| Crystal | System | Theory | Remark | Potential energy change ΔV at 22.1 fs along the trajectory [eV] | Potential energy change ΔV at 29.5 fs along the trajectory [eV] | Potential energy change ΔV at 52 fs along the trajectory [eV] | Potential energy change ΔV at 120.3 fs along the trajectory [eV] | Potential energy change ΔV at 194.5 fs along the trajectory [eV] | Potential energy change ΔV at 276.8 fs along the trajectory [eV] |
|---|---|---|---|---|---|---|---|---|---|
| clean monoclinic HfO2(-111) surface | one impact of a neutral 25 eV F atom, normal incidence, impact parameters 0.80 Å to O (1.2 Å deep) and 1.59 Å to Hf (1.2 Å deep), slab at 0 K, depth measured from the topmost host atom, positive inward | r2SCAN molecular dynamics | one trajectory, not a mean | 8.78 | 4.58 | 8.90 | 11.48 | 10.78 | 9.71 |